Calculated properties

L12 Pt3Y, biaxially strained by +1% in the (001) plane / PBEsol (remark: without LO-TO splitting) / top zone-centre optical mode 202 1/cm
2H-SnS2 (P-3m1), +0.75% biaxial strain in the (0001) plane / PBEsol on HSE06 bands with spin–orbit coupling / direction-averaged μ_e at room temperature 74.16 cm²/Vs / electron mobility at room temperature averaged over directions in the strained plane 78.01 cm²/Vs / electron mobility perpendicular to the strained plane at room temperature 66.46 cm²/Vs / directionally averaged hole mobility at room temperature 21.06 cm²/Vs / mean μ_p within the strained plane at room temperature 6.231 cm²/Vs / hole mobility μ_h normal to the plane of strain at room temperature 50.72 cm²/Vs; vs observed: unstrained SnS2 (P-3m1): electron mobility = 50 cm²/(V s) (single crystal)
BaSi4 (I4/mmm) / PBEsol / volume 20.9 Å^3/atom
AgBiO2 (R-3m) / PBEsol / volume 14.9 Å^3/atom